First-principles data

At the PBE level, Ni2HgSi [P4/mmm, No. 123] (at 8 GPa) shows a cell length a of 2.814 Å, a lattice parameter c of 6.511 Å, a calculated density of 11.14 g cm⁻³, a mean NN distance of 2.471 Å, a shortest Ni–neighbor distance in the first coordination shell of 2.357 Å and a maximum first-shell bond length around nickel of 2.816 Å.